VAcAsO<sub>6</sub> in No. 149 by r2SCAN+U => mean Bader atomic volume of actinium 22.3 Å^3, mean Bader atomic volume of vanadium 6.9 Å^3, mean Bader atomic volume of arsenic 5.9 Å^3, mean Bader atomic volume of oxygen 13.7 Å^3
Pb2PaMoO6 in C2/m by r2SCAN+U => mean Bader atomic volume of lead 21.1 Å^3, mean Bader atomic volume of protactinium 15.3 Å^3, mean Bader atomic volume of molybdenum 12.4 Å^3, mean Bader atomic volume of oxygen 13.3 Å^3
yttrium indium nitride (Y<sub>3</sub>InN) in No. 194 by r²SCAN => mean Bader atomic volume of yttrium 18.1 Å^3, mean Bader atomic volume of indium 45.3 Å^3, mean Bader atomic volume of nitrogen 14.9 Å^3
Hf-Rh-Cu-Al compound Hf<sub>3</sub>RhCu<sub>2</sub>Al<sub>3</sub> in No. 189 by r²SCAN => mean Bader atomic volume of hafnium 14.8 Å^3, mean Bader atomic volume of rhodium 29.6 Å^3, mean Bader atomic volume of copper 22.5 Å^3, mean Bader atomic volume of aluminum 9.4 Å^3
SrPd3P in P4mm by r²SCAN => mean Bader atomic volume of strontium 17.6 Å^3, mean Bader atomic volume of palladium 20.4 Å^3, mean Bader atomic volume of phosphorus 15.5 Å^3
cesium silver niobium sulfide (Cs<sub>2</sub>AgNbS<sub>4</sub>) in No. 70 by r2SCAN+rVV10 => mean Bader atomic volume of cesium 38.6 Å^3, mean Bader atomic volume of silver 22.0 Å^3, mean Bader atomic volume of niobium 13.9 Å^3, mean Bader atomic volume of sulfur 34.9 Å^3
Ti-Co-Ni compound Ti<sub>4</sub>Co<sub>3</sub>Ni in No. 166 by r²SCAN => mean Bader atomic volume of titanium 10.0 Å^3, mean Bader atomic volume of cobalt 16.9 Å^3, mean Bader atomic volume of nickel 16.5 Å^3
Fr<sub>5</sub>BrF<sub>4</sub> in No. 12 by r2SCAN+rVV10 => mean Bader atomic volume of francium 40.6 Å^3, mean Bader atomic volume of bromine 43.6 Å^3, mean Bader atomic volume of fluorine 18.6 Å^3
C26H24Cl2FeN8O10S2 in P-1 by r2SCAN+rVV10 => mean Bader atomic volume of iron 8.4 Å^3, mean Bader atomic volume of carbon 9.9 Å^3, mean Bader atomic volume of oxygen 16.1 Å^3, mean Bader atomic volume of nitrogen 13.1 Å^3, mean Bader atomic volume of hydrogen 5.8 Å^3, mean Bader atomic volume of sulfur 24.8 Å^3
Ca-Zn-Al compound Ca<sub>2</sub>Zn<sub>7</sub>Al in No. 115 by r²SCAN => mean Bader atomic volume of calcium 14.5 Å^3, mean Bader atomic volume of zinc 20.3 Å^3, mean Bader atomic volume of aluminum 15.0 Å^3
gadolinium niobium oxide (GdNbO<sub>4</sub>) in No. 13 by r²SCAN => mean Bader atomic volume of gadolinium 13.8 Å^3, mean Bader atomic volume of niobium 9.4 Å^3, mean Bader atomic volume of oxygen 13.1 Å^3
Ba-Sr-Sn compound Ba<sub>2</sub>Sr<sub>2</sub>Sn<sub>15</sub> in No. 166 by r²SCAN => mean Bader atomic volume of barium 30.5 Å^3, mean Bader atomic volume of strontium 20.0 Å^3, mean Bader atomic volume of tin 32.7 Å^3
Zr-Ti-Rh compound ZrTi<sub>2</sub>Rh in No. 71 by r²SCAN => mean Bader atomic volume of zirconium 16.5 Å^3, mean Bader atomic volume of titanium 14.0 Å^3, mean Bader atomic volume of rhodium 24.8 Å^3
LaFe9Ge4 in I4/mcm by r²SCAN => mean Bader atomic volume of lanthanum 21.6 Å^3, mean Bader atomic volume of iron 12.5 Å^3, mean Bader atomic volume of germanium 17.4 Å^3
Ba<sub>2</sub>As<sub>2</sub>TeO<sub>9</sub> in No. 2 by r²SCAN => mean Bader atomic volume of barium 24.8 Å^3, mean Bader atomic volume of arsenic 7.9 Å^3, mean Bader atomic volume of tellurium 19.0 Å^3, mean Bader atomic volume of oxygen 16.2 Å^3
lanthanum palladium platinum antimonide (La<sub>2</sub>Pd<sub>2</sub>Pt<sub>5</sub>Sb) in No. 127 by r²SCAN => mean Bader atomic volume of lanthanum 18.9 Å^3, mean Bader atomic volume of palladium 15.4 Å^3, mean Bader atomic volume of platinum 20.5 Å^3, mean Bader atomic volume of antimony 20.7 Å^3